Simulation summary

crystal & symmetry & system & functional & remark & result \\
\hline
2H-aluminum nitride & - & calcium incorporated on the aluminum sublattice, net charge -1 e & DFT-PBEsol & - & distance from Ca to N (the 3 nearest N) 2.16 Å; stretching force constant between Ca and N (the 3 nearest N) 9.0 eV/Å²; distance from Ca to N (the 4th nearest N) 2.23 Å; stretching force constant between Ca and N (the 4th nearest N) 6.7 eV/Å² \\
β-Si3N4 & P63/m & Ca on Si's site, charge -2 & DFT-PBEsol & its small supercell probably lowers the symmetry & distance from Ca to N (the 2 nearest N) 2.11 Å; stretching force constant between Ca and N (the 2 nearest N) 11.6 eV/Å²; distance from Ca to N (the 3rd to 4th nearest N) 2.13 Å; stretching force constant between Ca and N (the 3rd to 4th nearest N) 10.4 eV/Å² \\